First-principles data

r2SCAN meta-GGA predicts that Co3InC (space group Pm-3m) has a formation energy of 0.10 eV/atom. r2SCAN meta-GGA predicts that V2RhPt5 (space group Pbam, no. 55) has a states at Fermi level with spin-orbit coupling of 0.94 per eV per atom and a cohesive energy with spin-orbit coupling of 5.54 eV/atom. r2SCAN meta-GGA predicts that TiW3 (space group P4/mmm) has an absorption of a small sphere in water (400 to 700 nm) of 12 μm²/μm³ and an absorption of a small sphere in water (700 to 1350 nm) of 4.9 μm²/μm³. r2SCAN meta-GGA gives Pu3Al (space group Pm-3m, no. 221) a states at the Fermi level of 0.66 per eV per atom. r2SCAN meta-GGA predicts that Ca2LaZn9 (space group R-3m, no. 166) (remark: metallic, and in good metals electrons carry most of the heat) has a bulk over shear modulus of 1.83, a longitudinal sound speed of 4.35 km/s, a transverse sound speed of 2.45 km/s, a mean sound speed of 2.72 km/s, a Debye temperature of 306 K and a minimum lattice thermal conductivity of 0.73 W/(m K). r²SCAN+rVV10 predicts that SrScSb (space group I4/mmm, no. 139) has a volume of 30.0 Å³/atom. r²SCAN+rVV10 gives La4Sb2O (space group I4/mmm, no. 139) a mean Bader basin volume (La) of 25.3 Å³, a mean Bader basin volume (Sb) of 43.5 Å³ and a mean Bader basin volume (O) of 13.0 Å³. r2SCAN meta-GGA predicts that Ti2RhIn (space group P4/mmm) has a formation energy of -0.52 eV/atom. r2SCAN meta-GGA predicts that ScZr2Ti3N6 (space group C2/m, no. 12) has a colour CIELAB (L*) of 85, a colour CIELAB (a*) of -2, a colour CIELAB (b*) of 54 and a colour CIELAB (C*) of 54. r2SCAN meta-GGA predicts that BaEu2(PO4)2 (space group R-3m, no. 166) has an electron effective mass of 1.60 m_e. r²SCAN+rVV10 shifted to the HSE06 gap predicts that C5H5ClCuN2O3 (space group C2/c, no. 15) has an onset of direct absorption at 1 per μm of 3.42 eV, a calculated onset above band gap of 0.01 eV, an onset of direct absorption at 10 per μm of 4.67 eV, a direct absorption at 589 nm of 0.00 per μm and an efficiency of an ideal solar cell 0.5 μm thick by direct absorption of 1.1 %. r2SCAN meta-GGA gives Sc2Ru (space group I4/mmm, no. 139) a mean Bader charge (Sc) of 1.31 e and a mean Bader charge (Ru) of -2.61 e. r²SCAN+U gives alpha-copper arsenate (space group P2_1/c, no. 14) a magnetisation of 0.080 T. r2SCAN meta-GGA gives V6FeNi (space group Pm-3, no. 200) a volume of 12.4 Å³/atom. r2SCAN meta-GGA gives MgAuGa3 (space group P2_1/m, no. 11) a permittivity at 633 nm (ε1) of -23 and a permittivity at 633 nm (ε2) of 41. r²SCAN + SOC gives C27H29NO6S (space group P1) a valence spin splitting of 0.00 meV and a conduction spin splitting of 0.00 meV. r²SCAN+rVV10 gives NaAgCl4 (space group P21/c) an electron mass (at 24° from the normal to the ab plane) of 0.98 m_e, an electron mass (at 15° from [10−1]) of 1.4 m_e and an electron mass (along b) of 4.6 m_e. r²SCAN+rVV10 gives Ba2Al2Bi3 (space group C2/m, no. 12) a states at the Fermi level per eV per atom of its element (Ba 5d) of 0.15, a states at the Fermi level per eV per atom of its element (Al 3p) of 0.12, a states at the Fermi level per eV per atom of its element (Bi 6s) of 0.018 and a states at the Fermi level per eV per atom of its element (Bi 6p) of 0.17. r2SCAN meta-GGA gives Ca4Ag2ZnIn (space group R-3m, no. 166) a unscreened plasma energy of free electrons of 4.59 eV, a least unscreened plasma energy over polarisations of 4.43 eV, a lowest plasmon of 7.10 eV, a plasmonic quality −ε1/ε2 at 633 nm of 1.3, a sunlight absorbed by an opaque piece of 30 % and a daylight through a 10 nm film of 58 %. r2SCAN meta-GGA predicts that YP2 (space group P2_1/c, no. 14) has an interband onset of 0.99 eV, a sunlight absorbed by an opaque piece of 58 %, a daylight through a 10 nm film of 32 %, a width of hyperbolic range of 0.00 eV and a mean interband ε2 from 800 to 2500 nm of 2.6. r²SCAN+rVV10 predicts that Hg2USe2 (space group C2/m) has a sizes of spin moments (with spin-orbit coupling, U) of 2.20 μB and a net spin moment (with spin-orbit coupling) of 2.39 μB per formula unit. r2SCAN meta-GGA gives Ta2Pd3Pt4 (space group C2/m, no. 12) a nearest neighbours (Pd–Pt) of 2.73 Å, a nearest neighbours (Ta–Pd) of 2.75 Å and a nearest neighbours (Pt–Pt) of 2.77 Å. r2SCAN meta-GGA predicts that SrBr2·H2O (space group Pnma) has a quadrupole coupling size (O) of 8.57 MHz and a highest NQR line (O) of 2.34 MHz. r2SCAN meta-GGA predicts that Ca2Pt2O7 (space group Fd-3m, no. 227) has an electrons per atom (filled shells, Pt 5d) of 7.4, a band centre from the Fermi level (filled shells, Pt 5d) of -4.32 eV, an electrons per atom (filled shells, O 2p) of 5.0 and a band centre from the Fermi level (filled shells, O 2p) of -2.85 eV. HSE06 hybrid DFT predicts that Ba3InPu2O9 (space group P-3m1, no. 164) has a calculated band gap of 1.41 eV. r²SCAN+U gives Sr6AlMo3O14 (space group C2) a bulk modulus of 147 GPa. r²SCAN+rVV10 predicts that NiZrSnSe3 (space group Cmcm, no. 63) has a quadrupole coupling size (Zr) of 19.5 MHz, a highest NQR line (Zr) of 5.78 MHz, a field gradient Vzz (Sn) of -18.5 ×10²¹ V/m² and a field gradient's asymmetry (Sn) of 0.98. r2SCAN meta-GGA predicts that LiYPtGe (space group F-43m) has a nearest neighbours (Li–Ge) of 2.82 Å, a nearest neighbours (Li–Y) of 2.82 Å and a nearest neighbours (Y–Pt) of 2.82 Å. r2SCAN meta-GGA predicts that NaCoHfS3 (space group P2_1/m, no. 11) has a hole mass (along b) of 0.96 m_e, a hole mass (at 6° from [10−1]) of 2.7 m_e and a hole mass (along [101]) of 6.3 m_e. HSE06 hybrid DFT gives Mn2P5O15 (space group P2/c, no. 13) a sizes of the largest moments within atomic spheres (Mn) of 3.78 μB. r2SCAN meta-GGA gives ErCoGe2 (space group Cmcm, no. 63) a permittivity at 633 nm (ε1) of 2.2 and a permittivity at 633 nm (ε2) of 11. r²SCAN+rVV10 predicts that Ba5As2O2 (space group Fmmm, no. 69) has a formation energy of -2.00 eV/atom.